| compound | space group | theory | specific heat c_v at 298 K [J/(g K)] |
|---|---|---|---|
| Cs₃MnO₃ | P1̄, no. 2 | r²SCAN+U | 0.310 |
| ordered Sr₀.₇₅Ca₀.₂₅S | P4/mmm, no. 123 | r²SCAN+rVV10 | 0.435 |
| CsMnGa₂(PO₄)₃·2H₂O | C2/c, no. 15 | r²SCAN+U | 0.596 |
| Ge3N4 | P31c | r²SCAN | 0.417 |
| YMoO₃ | Pnma, no. 62 | r²SCAN+U | 0.424 |
| CsCrP₂S₇ | C2, no. 5 | r²SCAN | 0.497 |
| Hf₂Ni₂InBi | I4̄2d, no. 122 | r²SCAN | 0.179 |
| RbScO₂ | P6₃/mmc, no. 194 | r²SCAN | 0.514 |
| MgBr₂·2H₂O | C2/m, no. 12 | r²SCAN+rVV10 | 0.673 |
| Na₂P₂S₆ | P2₁/m, no. 11 | r²SCAN | 0.714 |
| Fe12O13 | P1 | r²SCAN+U | 0.587 |
| ordered CdTe₀.₇₅Se₀.₂₅ | P4̄3m, no. 215 | r²SCAN+rVV10 | 0.213 |
| Bi₄V₂O₁₁ | P1̄, no. 2 | r²SCAN | 0.305 |
| CuHPO₄ (cupric hydrogen phosphate) | R3̄, no. 148 | r²SCAN | 0.657 |
| Ca₃LaRhO₆ | R3̄c, no. 167 | r²SCAN | 0.498 |
| Tl₃BS₃ | P2₁/m, no. 11 | r²SCAN | 0.215 |
| Zn₂GaV₃O₈ | R3̄, no. 148 | r²SCAN+U | 0.544 |
| SrMn₂AsP | I4mm, no. 107 | r²SCAN | 0.385 |
| NaB(OH)₄ (sodium tetrahydroxoborate) | P2₁/c, no. 14 | r²SCAN+rVV10 | 1.19 |
| NH₄V(NH₃)O(PO₄) | P2₁, no. 4 | r²SCAN+U+rVV10 | 0.970 |
| Zn4P6N12Se | I-43m | r²SCAN | 0.495 |
| K₂MoS₄ (potassium tetrathiomolybdate(VI)) | Pnma, no. 62 | r²SCAN+rVV10 | 0.524 |
| Ba6Fe8S15 | I4/m | r²SCAN | 0.382 |
| ErCu3O2(SeO3)2Cl | Pmmn | r²SCAN | 0.431 |
| CuInAl4Se8 | C2 | r²SCAN | 0.348 |
| ordered Sb₂Se₂.₂₅S₀.₇₅ | P1̄, no. 2 | r²SCAN+rVV10 | 0.269 |
| Ca(HF₂)₂ (calcium hydrogen difluoride) | Fddd, no. 70 | r²SCAN | 0.943 |
| Zn3WN4 | Pmn21 | r²SCAN | 0.344 |
| Ba₄ZrSe₆ | R3̄c, no. 167 | r²SCAN+rVV10 | 0.239 |
| LiAsF₆·3H₂O | P6₃mc, no. 186 | r²SCAN+rVV10 | 1.09 |
| Y₅Co₂O₁₂ | P1, no. 1 | r²SCAN+U | 0.481 |
| chalcopyrite cadmium silicon diarsenide | - | r²SCAN | 0.313 |